{"compound": "Sc2In2S (11-20) surface", "space_group": "R-3m", "system": "8.7 Å thick", "method": "DFT (LDA)", "density of states within about 0.2 eV of the Fermi energy [states/eV per atom]": 0.765}